Calculated properties

At the r2SCAN+rVV10 level, La3CTe in #11 (remark: metallic, and in good metals electrons carry most of the heat) shows a bulk/shear modulus ratio of 2.08, a speed of sound (longitudinal) of 3.77 km/s, a v_t of 2.04 km/s, a mean sound velocity v_m of 2.28 km/s, a Debye temperature of 219 K and a κ_min of 0.45 W m-1 K-1.